DFT results

Q: What does PBEsol give for Sc solute at the Σ5(210)[001] STGB in fcc Cu (A = 0.86 nm² per solute) (remark: only its sign in r2SCAN was checked against measurements)?
A: The Rice-Wang change in work of separation per solute atom, solute at its most stable site on either fracture surface (negative if embrittling) is 0.17 eV.